First-principles data

PtTaF6 (space group C2/m), -3.6% biaxial strain in the (100) plane by r²SCAN+rVV10 => electronic DOS in a window of about ±0.2 eV centered on the Fermi energy 0.492 states/eV per atom
AlZnCoBa (space group R3m) by DFT (r2SCAN) (remark: doubtful) => c 17.24 Å
CuAg₃Br₈ (space group R-3m), pressure: 1 GPa by MACE-MPA-0 (machine-learned potential) => volume 25.6 Å3/atom
CdCa₂PSb (space group Cmc2₁), -1% uniaxial strain parallel to [100] by DFT (r2SCAN) => hole effective mass (harmonic mean over directions) 0.422 m₀, E(ε) − E(0) 0.797 meV atom⁻¹, tension-positive uniaxial stress -0.884 GPa
WHf₂C₂N (space group Imm2) by DFT (r2SCAN) => volume 11.5 Å3/atom
Pd₃Fe₈Co (space group P2/m) by EAM (force field) => volume 12.6 Å3/atom
MoMg₂Se₅ (space group Cmcm), pressure: 15 GPa by DFT-PBEsol => 589 nm reflectivity 52.53 %, 589 nm extinction coefficient 2.997, refractive index at 193 nm 1.994, 193 nm extinction coefficient 2.060
Ag₃Rh₃Ru₂ (space group Pmm2) by hybrid DFT (HSE06) (remark: doubtful: it includes the strain energy of another functional's geometry) => ΔEf 0.34 eV atom⁻¹
C₅H₁₂N₂S (space group P2₁/c), pressure: 2 GPa by r²SCAN+D3(BJ) => calculated lowest direct band-gap energy E_dir 4.249 eV
LiSc₂Mg₂ (space group I4/mmm), biaxially strained by +3% in the (100) plane by DFT (r2SCAN) => volume 23.0 Å3/atom
BiBa₂Li₂Sb (space group Imma), biaxially strained by -1% in the (001) plane by hybrid DFT (HSE06) => calculated E_gap 0.67 eV
CuCo₃CaB (space group P6/mmm), biaxially strained by -0.75% in the (0001) plane by PET-OMat-S (machine-learned potential) => E(ε) − E(0) 0.790 meV atom⁻¹, direction-averaged in-plane stress σip (positive for tension) -1.341 GPa
Mg₃Cd₃S₂Se₄ (space group P3m1) by DFT (r2SCAN) => calculated lowest direct band-gap energy E_dir 1.786 eV
Ag8In (space group I4/mmm) by r²SCAN+rVV10 => ΔEf -0.03 eV atom⁻¹
Ge₂Sb₂Se₅ (space group Cm), +1% uniaxial strain parallel to [100] by DFT-PBEsol => volume 25.2 Å3/atom
La2Cu2O5 (space group Pbam) by DFT (r2SCAN) => electronic DOS in a window of about ±0.4 eV centered on the Fermi energy 0.240 states/eV per atom
SnCs₂BrCl₃I₂ (space group Aem2) by DFT-PBEsol => me* 0.36 m₀
BaGeAs2O8 (space group C2/m), +0.8% biaxial strain in the (001) plane by DFT-PBEsol => strong-absorption onset (α = 10 μm⁻¹) 4.324 eV, 589 nm reflectivity 10.79 %, refractive index at 589 nm 1.979, 589 nm extinction coefficient 0.000, refractive index at 193 nm 2.011, 193 nm extinction coefficient 0.619
Ir₂W₃Ta (space group Cmmm), in the unit cell of TaW₃Cu₂ by DFT-PBEsol => electronic DOS in a window of about ±0.2 eV centered on the Fermi energy 0.617 states/eV per atom
Bi₂ThLi₂ (space group P-3m1), pressure: 1 GPa by TM => me* 0.31 m₀
NbWZr2S8 (space group P3m1), at 1.5 GPa by SCAN+rVV10 => electronic DOS in a window of about ±0.4 eV centered on the Fermi energy 0.312 states/eV per atom
ZnFe₅ (space group Cmmm) by BEEF-vdW => electronic DOS in a window of about ±0.2 eV centered on the Fermi energy 0.728 states/eV per atom, spin polarization near the Fermi level -7.52 %, maximum local spin moment 2.356 μB
Co₂MgAsP (space group Fmm2), atomic ordering with Fmm2 symmetry by DFT-PBEsol => magnetization M 0.15 Bohr magnetons per atom
VTl₂SCl₅ (space group I4mm), biaxially strained by +1% in the (001) plane by DFT-PBEsol => volume 24.1 Å3/atom
Nb₂Ca₃O₈ (space group R-3m) by MACE-MPA-0 (machine-learned potential) => c11 114.5 GPa, c12 65.59 GPa, c13 70.42 GPa, c33 228.9 GPa, c44 -90.08 GPa
AlNi₂Sr₂ (space group Immm) by DFT (r2SCAN) => electronic DOS in a window of about ±0.2 eV centered on the Fermi energy 0.466 states/eV per atom
Fe₁₇Sc₂ (space group R-3m), in the unit cell of Y₂Fe₁₇ by hybrid DFT (HSE06) => electronic DOS in a window of about ±0.4 eV centered on the Fermi energy 0.354 states/eV per atom, spin polarization near the Fermi level -40.17 %, maximum local spin moment 3.058 μB
CdHg3Zn4S8 (space group P3m1) by r²SCAN+rVV10 => volume 22.2 Å3/atom
NbOBrI2 (space group C2/m), +0.5% biaxial strain in the (010) plane by r²SCAN+D3(BJ) => me* 2.14 m₀
Ni₄Pt₃Co (space group P4/mmm) by DFT (r2SCAN) => magnetization M 0.77 Bohr magnetons per atom
Nb₃Hf₃Ge₂Si (space group P-62m) by DFT (r2SCAN) => 589 nm reflectivity 59.47 %, refractive index at 589 nm 4.104, refractive index at 193 nm 1.656, 193 nm extinction coefficient 1.984
C6H12Te2 (space group P-1) by optB88-vdW (remark: doubtful: it includes the strain energy of another functional's geometry) => ΔEf -0.01 eV atom⁻¹